{"compound": "electron-impact cracking of TiF₂Cl₂ gas to TiF₂Cl⁺ + Cl + 2e⁻", "method": "ωB97M-V//ωB97X-D3(BJ)", "remark": "not checked against measurements", "thermodynamic energy threshold E_thr at 0 K [eV]": 13.16}
{"compound": "the gas-phase protolysis Zn(CH3)2 + N2H4 → Zn(NH2NH)(CH3) + CH4", "method": "PW6B95-D3(BJ)//ωB97X-D3(BJ)", "remark": "the same calculation in ωB97M-V missed its lab check on activation energies", "enthalpy of the singlet transition state relative to the separated reactants at 298 K [kJ mol⁻¹]": 104.5}
{"compound": "rearranged OH-bearing amorphous SiO₂ slab with 0.7 Cl atoms per nm² in place of OH", "system": "1.45 nm² slab cell", "method": "RPBE//r²SCAN+rVV10", "remark": "one patch of a glass that a learned potential made", "ΔE_vac vs. the unmodified surface (referenced to the potential deep in the slab) [eV]": 0.11}
{"compound": "diamond cubic Si", "space_group": "Fd-3m", "system": "interstitial Y, in its lowest form at each charge", "method": "r²SCAN", "lowest principal value of the elastic dipole tensor for q = +2, EF = E_VBM (positive = expansive) [eV]": 15.2, "middle eigenvalue of the elastic dipole tensor, charge state +2, EF at the valence band maximum (positive for lattice expansion) [eV]": 16.1, "maximum principal elastic dipole, charge +2, EF − E_VBM = 0 (positive for expansion) [eV]": 16.1}
{"compound": "Si₀.₅Ge₀.₅(100) 2×1 with a single H bonded to each dimer atom", "system": "etch step (*Ge)2(*SiH)GeH + I(g) → (*Ge)2(*SiH)Ge• + HI(g) (I• taking H), 1.22 nm² slab cell", "method": "r²SCAN+rVV10", "remark": "one random arrangement of the alloy; without the halogen atom's spin-orbit coupling", "ZPE(separated products) − ZPE(separated reactants) [eV]": -0.06}
{"compound": "amorphous InGaZnO4", "system": "In atom (bonded to 6 O; to 5 O without the defect; 3.71 Å from the defect) at an O vacancy (charge +2; the missing O was bonded to 2 Ga and 1 Zn; nearest metals Ga at 2.1 Å, Zn at 2.2 Å, Ga at 2.6 Å, Zn at 3.0 Å and In at 3.2 Å)", "method": "r²SCAN", "remark": "not checked against measurements; a learned potential made the glass; without the cell's charged background, about 0.2 eV higher per unit of positive charge; with the core hole its sign may differ", "initial-state In 1s core-level binding energy shift relative to the In average in the defect-free film [eV]": 0.61, "initial-state contribution to the In 1s binding energy shift, referenced to the same atom with no defect present [eV]": 0.21}
{"compound": "single N-for-O substitution in an amorphous oxide with cation composition In:Ga:Zn = 1:1:2", "system": "O site with Zn–O = 1.97 Å and In–O = 2.12, 2.17, 2.30 Å before defect formation", "method": "HSE06 (relaxed in HSE06)", "remark": "a learned potential made the glass; not checked against measurements, and a related check on crystals missed; one site in one model", "defect correlation energy U_eff [eV]": -0.30}
{"compound": "reaction TiCpCl3* + SiI3* → TiCpCl2* + SiClI3* on Si-terminated C54-TiSi2(111)", "method": "rev-vdW-DF2", "remark": "DFT didn't follow the whole path; further bonds break past the saddle", "r(Ti···Cl) of the scissile bond in the transition structure [Å]": 3.37, "chlorine-silicon distance in the activated complex (bond being formed) [Å]": 2.86, "imaginary frequency of the transition state (magnitude, rigid slab) [cm⁻¹]": 78, "net adsorbate charge at the transition state from Bader analysis [e]": -1.05, "zero-point vibrational energy correction to the forward reaction barrier [eV]": -0.02}
{"compound": "m-HfO₂", "system": "substitutional ruthenium on the hafnium site (RuHf), spin magnetic moments of 2 and 1 μB in charge states 0 and -1, respectively", "method": "DD-r²SCAN", "remark": "the host also self-traps holes; such values missed their lab check", "free-to-bound emission linewidth at 0 K (hole capture in charge state -1) [eV]": 0.52}
{"compound": "the gas-phase dissociative ionization e⁻ + CoBr2 → CoBr⁺ + Br + 2 e⁻", "method": "B2GP-PLYP-D3(BJ)//ωB97X-D3(BJ)", "remark": "not checked against measurements", "thermodynamic energy threshold E_thr at 0 K [eV]": 12.13}
{"compound": "Al/Ta co-substituted rutile TiO₂ (1 Al and 1 Ta per 8 f.u., each replacing one Ti)", "system": "minimum-energy configuration among those tried, (110) film with in-plane lattice fixed to IrO₂, SG Cm, ideal rutile axes a ≤ b, one domain, 0 K, constant strain", "method": "GGA-PBEsol", "remark": "the same calculation in r2SCAN+rVV10 missed its lab check; for one orientation of the dopants; the cell is polar, so this may be a frozen ferroelectric's response; undoped rutile TiO2 comes out much too soft", "minimum principal static relative permittivity": 71.6, "middle eigenvalue of the static dielectric tensor": 199, "largest principal static dielectric constant": 300}
{"compound": "HCl-adsorbed bixbyite In₂O₃(111) (1.7 HCl/nm², initially bare)", "system": "removal of one surface atom as H2O(g), 1.78 nm² slab cell", "method": "HSE06//r²SCAN+rVV10", "remark": "not checked against measurements; an upper bound", "energy cost of removal at the easiest site found, with any ligands abstracted from the surface [eV]": 2.37}
{"compound": "2H-stacked WS₂ (P63/mmc) in which nitrogen substitutes for 2.08% of the sulfur atoms (impurity density 7.7×10²⁰ cm⁻³)", "system": "layered bulk crystal, periodic neutral dopants, pristine r2SCAN+rVV10 cell, no SOC", "method": "TASK on r²SCAN+rVV10 geometries", "remark": "the same calculation in HSE06 missed its lab check", "conductivity effective mass along c for the undoped host with rigid bands at the same hole concentration [m₀]": 0.923, "optical effective mass perpendicular to the c axis of the undoped host in the rigid-band approximation at the same hole concentration [m₀]": 0.698}
{"compound": "amorphous In-Ga-Zn-O (In:Ga:Zn = 2:2:1)", "system": "O atom (of a hydroxyl; neighbours Ga at 1.97 Å (which has 5 O), Ga at 1.99 Å (5 O), Zn at 2.37 Å (5 O); H at 0.990 Å; 0.99 Å from the defect) at interstitial H (charge +1; as a hydroxyl; nearest metals Ga at 2.3 Å, Ga at 2.5 Å, Ga at 2.5 Å, In at 2.6 Å and Zn at 3.0 Å)", "method": "r²SCAN ΔSCF", "remark": "a learned potential made the glass; without the cell's charged background, about 0.2 eV higher per unit of positive charge", "EB(O 1s) − ⟨EB(O 1s, defect-free film)⟩ [eV]": 1.59}
{"compound": "wurtzite AlN", "space_group": "P63mc", "system": "vacancy of Al, charge -2, spin 1/2, about Cs symmetry, nucleus: Al with 4 N at 1.86 to 1.90 Å, 1.88 Å from the atom with the most spin", "method": "r²SCAN on HSE06 geometries", "remark": "the isotropic part lacks core polarization", "isotropic hyperfine parameter a for ²⁷Al [MHz]": -25.4, "²⁷Al anisotropic hyperfine constant b (A∥ = a + 2b) [MHz]": 0.97}
{"compound": "amorphous In-Ga-Zn oxide (In:Ga:Zn = 1:3:2)", "system": "O atom (bonded to 3 In and 1 Zn at 2.03 to 2.26 Å), defect-free, quenched sample 2", "method": "LAK on r²SCAN geometries", "remark": "such values missed their lab check; a learned potential made the glass", "NQCC C_Q for ¹⁷O [MHz]": -1.75}